Calculated properties

According to PBEsol, the (110) surface of Pt2Pd (I4/mmm) (5.9 Å film) has a work function of 5.57 eV.
At the r2SCAN level, a (110)-oriented slab of NiAl₅ intermetallic (thickness ≈ 8 Å, Co substituted for the outermost Al) (remark: doubtful) shows a work function of 4.26 eV.
At the HISS level, a (010) slab of lanthanum aluminum silicide La₂AlSi (P2₁/m) (12.2-Å-thick slab) shows a work function of 2.96 eV.
At the PBEsol level, a (100) slab of LaAgGa₂Al intermetallic (I-4m2) (6.4-Å-thick slab) shows a work function of 3.77 eV.
At the PBEsol level, the (001) surface of CaLaSi2 (Cmcm) (6.6 Å film) shows a work function of 3.69 eV.
According to vdW-DF2, a (001)-oriented slab of LaZn₂In intermetallic (~8 Å thick, indexed on the ordered crystal's axes, outermost In replaced by Al) has a work function of 2.98 eV.
According to PBEsol, a (10-10) slab of ScAu₅ intermetallic (P-62m) (17.3-Å-thick slab) has a work function of 4.77 eV.
According to SOGGA, a (110) slab of hafnium titanium germanide HfTiGe₄ (C2/m) (11.8-Å-thick slab) has a work function of 4.30 eV.
At the r2SCAN+SOC level, La₅NS₄(11-20) surface (R-3m) (6.0-Å-thick slab) shows a work function of 2.16 eV.
At the HSE06 level, the (11-20) surface of BaSrPt2Ga2 (P-3m1) (8.7 Å film) shows a work function of 3.14 eV.
At the HSE06 level, a (100) slab of BaMgAuGa₂ intermetallic (Imm2) (8.9-Å-thick slab) shows a work function of 3.42 eV.
According to PBEsol, the (100) surface of Na2Fe2OSe2 (I4/mmm) (4.0 Å film) has a work function of 3.52 eV.